Calculated properties

Within GGA-PBEsol, Na-site Li in Cs2NaAlCl6 (Fm-3m) (1 in 4) is found to have a calculated widest gap near the Fermi level of 4.043 eV and a calculated gap between filled and empty levels of 4.043 eV.